First-principles data

At the PBEsol level, cubic BeNi7 (#225) shows an average current spin polarisation with electron–phonon scattering alone of 61 %, a largest phonon-limited transport spin polarisation along any direction of 61 %, a magnitude of the mean phonon-limited current spin polarization of 61 % and a ρ_ph(300 K) along the most conductive axis of 3.33 μΩ-cm. According to PBEsol, tetragonal Co4FeMn3 (#123) has an average current spin polarisation with electron–phonon scattering alone of 17 %, a largest phonon-limited transport spin polarisation along any direction of 25 %, a magnitude of the mean phonon-limited current spin polarization of 17 % and a ρ_ph(300 K) along the most conductive axis of 10.94 μΩ-cm. According to PBEsol, D03 trimanganese silicide has an average current spin polarisation with electron–phonon scattering alone of -28 %, a largest phonon-limited transport spin polarisation along any direction of 28 %, a magnitude of the mean phonon-limited current spin polarization of 28 % and a ρ_ph(300 K) along the most conductive axis of 40.12 μΩ-cm.